DFT results

Crystal & Case & Functional & Remark & Result \\
\hline
potassium in place of an zirconium atom in amorphous ZrB$_2$ & average over sites & PBEsol on r2SCAN geometries & not checked against measurements; a learned potential made the glass; only 2 sites gave a value; sites were chosen for an easy hop of the host's atom & barrier to hop into a neighbouring Zr vacancy 0.38 eV; activation energy of the vacancy hop relative to Zr's own (barrier difference less binding) -1.94 eV \\
a-SiO$_2$ with 4.1 OH/nm² & reaction O-H* + O-Ni(C5H5)* → (O)2Ni* + CpH (later ligand exchange; following O-H* + NiCp2 → O-Ni(C5H5)* + CpH; the grafted Ni is bonded to one O and one OH of the surface), cell cross-section 1.45 nm² parallel to the surface & ωB97M-V//r2SCAN+rVV10 & not checked against measurements; one patch of a glass that a learned potential made & reaction energy (to the separated products) 1.94 eV; reaction energy (to the adsorbed products, before desorption) 0.73 eV; desorption energy of the gaseous product 1.21 eV \\